amorphous SiO2 with a methylated surface, used as a model of SiOCH, having 2.8 Si-CH3 and 1.4 OH per square nanometer, reaction O-H* + Hf(MeCp)2Me(OMe) → O-Hf(MeCp)2Me* + MeOH (Hf(MeCp)2Me(OMe) = methoxo(methyl)bis(methylcyclopentadienyl)hafnium), 1.45 nm² cell, gas at 10 Pa
functional: transition-state theory on ωB97M-V//r²SCAN+rVV10
remark: r2SCAN+rVV10 missed its lab check on sticking probabilities; one patch of a glass that a learned potential made; the slab may have a lower form
log10(r_net / s⁻¹) per site at 150 °C, competing reactions neglected: 2.5
log10(r_net / s⁻¹) per site at 250 °C, competing reactions neglected: 1.2
log10(r_net / s⁻¹) per site at 350 °C, competing reactions neglected: 0.3
log10(r_net / s⁻¹) per site at 450 °C, competing reactions neglected: -0.4